{"formula": "C13H14FNO7S", "sg": "P2_1, #4", "xc": "r2SCAN+rVV10", "nearest neighbours (O–S) [Å]": 1.46}
{"formula": "SrGdAgTe2Se", "sg": "Cmcm, #63", "xc": "r2SCAN+rVV10", "nearest neighbours (Ag–Se) [Å]": 2.67, "nearest neighbours (Ag–Te) [Å]": 2.77, "nearest neighbours (Gd–Se) [Å]": 2.96, "nearest neighbours (Sr–Se) [Å]": 3.15}
{"formula": "thallium indium vanadium chloride (TlIn2VCl6)", "sg": "P2_1/c, #14", "xc": "r2SCAN+U+rVV10", "nearest neighbours (V–Cl) [Å]": 2.39, "nearest neighbours (In–Cl) [Å]": 2.97, "nearest neighbours (Tl–Cl) [Å]": 3.11}
{"formula": "AgZnAl", "sg": "P3m1", "xc": "r2SCAN meta-GGA", "nearest neighbours (Zn–Al) [Å]": 2.71, "nearest neighbours (Ag–Zn) [Å]": 2.76}
{"formula": "La8Co2Ag3", "sg": "C2/m", "xc": "r2SCAN meta-GGA", "nearest neighbours (La–Co) [Å]": 2.49, "nearest neighbours (Ag–Ag) [Å]": 2.66, "nearest neighbours (La–Ag) [Å]": 3.10}
{"formula": "CsCeP2S6", "sg": "P21/c", "xc": "r2SCAN+rVV10", "nearest neighbours (P–S) [Å]": 2.00, "nearest neighbours (Ce–S) [Å]": 2.97, "nearest neighbours (Cs–S) [Å]": 3.46}
{"formula": "La-Ru-Al compound La2Ru2Al", "sg": "Cmce, #64", "xc": "r2SCAN meta-GGA", "nearest neighbours (Ru–Al) [Å]": 2.54, "nearest neighbours (La–Ru) [Å]": 2.75}
{"formula": "Rh-Ir-Ga compound RhIr2Ga6", "sg": "P-3m1, #164", "xc": "r2SCAN meta-GGA", "nearest neighbours (Rh–Ga) [Å]": 2.53, "nearest neighbours (Ir–Ga) [Å]": 2.54}
{"formula": "Ta-Rh-Zn compound TaRhZn", "sg": "P6_3/mmc, #194", "xc": "r2SCAN meta-GGA", "nearest neighbours (Rh–Zn) [Å]": 2.53, "nearest neighbours (Ta–Ta) [Å]": 2.66}
{"formula": "Ti4C2S", "sg": "Cmcm, #63", "xc": "r2SCAN meta-GGA", "nearest neighbours (Ti–C) [Å]": 2.10, "nearest neighbours (Ti–S) [Å]": 2.40}
{"formula": "In-Bi compound In8Bi", "sg": "I4/mmm, #139", "xc": "r2SCAN meta-GGA", "nearest neighbours (In–In) [Å]": 3.26, "nearest neighbours (In–Bi) [Å]": 3.34}
{"formula": "Y-Sc-Pd-Au compound YScPdAu", "sg": "Amm2, #38", "xc": "r2SCAN meta-GGA", "nearest neighbours (Y–Pd) [Å]": 2.77, "nearest neighbours (Sc–Au) [Å]": 2.88}
{"formula": "Ti2CoRh2CuAl2", "sg": "P-4m2, #115", "xc": "r2SCAN meta-GGA", "nearest neighbours (Ti–Co) [Å]": 2.59, "nearest neighbours (Ti–Rh) [Å]": 2.59, "nearest neighbours (Co–Al) [Å]": 2.60, "nearest neighbours (Rh–Al) [Å]": 2.60, "nearest neighbours (Cu–Al) [Å]": 2.61}
{"formula": "RbSnPSe4", "sg": "P2_1/m, #11", "xc": "r2SCAN+rVV10", "nearest neighbours (P–Se) [Å]": 2.20, "nearest neighbours (Sn–Se) [Å]": 2.89, "nearest neighbours (Rb–Se) [Å]": 3.43}
{"formula": "Y-Ga compound Y3Ga2", "sg": "I4/mcm, #140", "xc": "r2SCAN meta-GGA", "nearest neighbours (Ga–Ga) [Å]": 2.78, "nearest neighbours (Y–Ga) [Å]": 2.91}
{"formula": "rubidium thallium bismuth selenide (Rb3TlBi2Se6)", "sg": "C2/m, #12", "xc": "r2SCAN+rVV10", "nearest neighbours (Tl–Se) [Å]": 2.89, "nearest neighbours (Bi–Se) [Å]": 2.96, "nearest neighbours (Rb–Se) [Å]": 3.39}
{"formula": "Sr-Mg-Al compound SrMg7Al5", "sg": "Imm2, #44", "xc": "r2SCAN meta-GGA", "nearest neighbours (Al–Al) [Å]": 2.80, "nearest neighbours (Mg–Al) [Å]": 2.88, "nearest neighbours (Mg–Mg) [Å]": 2.92, "nearest neighbours (Sr–Mg) [Å]": 3.47}
{"formula": "Hf-Ru-Al compound HfRuAl", "sg": "P-62m, #189", "xc": "r2SCAN meta-GGA", "nearest neighbours (Ru–Al) [Å]": 2.55, "nearest neighbours (Hf–Ru) [Å]": 2.77}
{"formula": "Mg-Pd-Zn compound Mg8Pd2Zn", "sg": "Cm, #8", "xc": "r2SCAN meta-GGA", "nearest neighbours (Mg–Pd) [Å]": 2.67, "nearest neighbours (Mg–Zn) [Å]": 2.74}
{"formula": "barium manganese nitride (BaMnN2)", "sg": "Cmce, #64", "xc": "r2SCAN meta-GGA", "nearest neighbours (Mn–N) [Å]": 1.79, "nearest neighbours (Ba–N) [Å]": 2.78}
{"formula": "Li2CeMoF8", "sg": "P-1", "xc": "r2SCAN+U", "nearest neighbours (Li–F) [Å]": 1.94, "nearest neighbours (Mo–F) [Å]": 2.06, "nearest neighbours (Ce–F) [Å]": 2.30}
{"formula": "sodium protactinium uranium nitride (Na4PaU3N8)", "sg": "R-3m, #166", "xc": "r2SCAN meta-GGA", "nearest neighbours (U–N) [Å]": 2.28, "nearest neighbours (Pa–N) [Å]": 2.30, "nearest neighbours (Na–N) [Å]": 2.69}
{"formula": "Li-Mg-Au-Cd compound Li2Mg3Au2Cd", "sg": "P-4m2, #115", "xc": "r2SCAN meta-GGA", "nearest neighbours (Mg–Au) [Å]": 2.80, "nearest neighbours (Li–Cd) [Å]": 2.81, "nearest neighbours (Li–Mg) [Å]": 2.81}
{"formula": "potassium scandium molybdenum oxide (K3ScMo3O12)", "sg": "Pca2_1, #29", "xc": "r2SCAN meta-GGA", "nearest neighbours (Mo–O) [Å]": 1.73, "nearest neighbours (Sc–O) [Å]": 2.07, "nearest neighbours (K–O) [Å]": 2.65}
{"formula": "Sr-Rh-Al compound Sr2Rh2Al3", "sg": "C2/m, #12", "xc": "r2SCAN meta-GGA", "nearest neighbours (Rh–Al) [Å]": 2.53, "nearest neighbours (Sr–Rh) [Å]": 3.10}
{"formula": "barium palladium silicide (BaPd5Si3)", "sg": "Cmcm, #63", "xc": "r2SCAN meta-GGA", "nearest neighbours (Pd–Si) [Å]": 2.35, "nearest neighbours (Ba–Si) [Å]": 3.43}
{"formula": "Rb2Cu(CO3)2", "sg": "C2/m, #12", "xc": "r2SCAN meta-GGA", "nearest neighbours (C–O) [Å]": 1.25, "nearest neighbours (Cu–O) [Å]": 1.94, "nearest neighbours (Rb–O) [Å]": 2.85}
{"formula": "Ag4BrClF2", "sg": "Pmmn", "xc": "r2SCAN meta-GGA", "nearest neighbours (Ag–F) [Å]": 2.22, "nearest neighbours (Ag–Cl) [Å]": 2.51, "nearest neighbours (Ag–Br) [Å]": 2.69}
{"formula": "Zr-Nb-Co compound ZrNbCo", "sg": "Ima2, #46", "xc": "r2SCAN meta-GGA", "nearest neighbours (Co–Co) [Å]": 2.61, "nearest neighbours (Nb–Co) [Å]": 2.62, "nearest neighbours (Zr–Co) [Å]": 2.66}
{"formula": "Hf-Fe-Co compound HfFeCo2", "sg": "R-3m, #166", "xc": "r2SCAN meta-GGA", "nearest neighbours (Fe–Co) [Å]": 2.39, "nearest neighbours (Hf–Co) [Å]": 2.79, "nearest neighbours (Hf–Fe) [Å]": 2.83}
{"formula": "Ba4Sb2N", "sg": "I4/mmm, #139", "xc": "r2SCAN+rVV10", "nearest neighbours (Ba–N) [Å]": 2.63, "nearest neighbours (Ba–Sb) [Å]": 3.53}
{"formula": "Nb-Ru-Al compound Nb2RuAl3", "sg": "P6_3/mmc, #194", "xc": "r2SCAN meta-GGA", "nearest neighbours (Ru–Al) [Å]": 2.51, "nearest neighbours (Nb–Nb) [Å]": 2.86}